Q: What does DFT-PBEsol give for RuCo2Si6 in P-3m1 (-1.5% uniaxial strain along [0001])?
A: The N(E) within ~0.2 eV of EF is 0.365 states/eV per atom, the total energy per atom referenced to zero strain is 1.953 meV atom⁻¹ and the σ_uniaxial (tensile > 0) is -3.003 GPa.